First-principles data

YNi2Al2 [No. 139] | r2SCAN meta-GGA | length of lattice vector a: 4.053 Å | c lattice constant: 19.77 Å | density: 5.323 g/cc | mean distance to the closest neighbouring atom: 2.530 Å | min. internuclear distance: 2.370 Å
Ti5RhPd4 [No. 123], (101) facet, 8.4 Å thick film | r²SCAN+D3(BJ) | calculated bandgap: 0.00 eV